With r²SCAN+rVV10, we obtain for a 180° ferroelectric domain wall lying in the (11-20) plane of wurtzite CuI (armchair IDB, ε_11 = ε_22 = +3% (3 = polar axis)) (remark: this method missed its lab check) an expansion across the wall of -6 pm. With HISS, we obtain for interstitial H in amorphous In-Zn oxide (In:Zn = 1:3) (mean over samples) (remark: a learned potential made the glass; not checked against measurements) a transition level below conduction band (+1/-1, between each charge's most stable site, counting only the hydride at -1) of -0.85 eV. With r2SCAN meta-GGA, we obtain for oxygen at an interstitial site in α-GaN (most stable configuration on the diffusion path) (remark: a rival form or path lies close; not checked against measurements) a lowest principal value of the elastic dipole (positive if it expands the crystal) (charge 0) of 6.8 eV, a middle principal value of the elastic dipole (positive if it expands the crystal) (charge 0) of 12.3 eV and a highest principal value of the elastic dipole (positive if it expands the crystal) (charge 0) of 19.3 eV. Calculations on dissociative electron ionisation of an isolated InCl2(OSiH3) molecule giving neutral InCl(OSiH3), Cl⁺ and 2 outgoing electrons with ωB97M-V//ωB97X-D3(BJ) (remark: not checked against measurements) yield a thermochemical threshold energy at 0 K of 16.69 eV.